DFT results

Calculations on an N vacancy near the interface of Si3N4 on the polar faces of GaN (2.2 Å into the amorphous Si3N4 from interface 2, the N face, (000-1), of GaN against Si3N4, at a site bonded to 3 Si) with DFT-r2SCAN (remark: one site in one model; shallow levels aren't counted; a nearby site is lower; a lower state of another sort isn't counted; its rebonding leaves an atom further out short of a bond) yield a stable charge with the Fermi level at the VBM of GaN of 3 e and a stable charge with the Fermi level at the CBM of GaN of 1 e.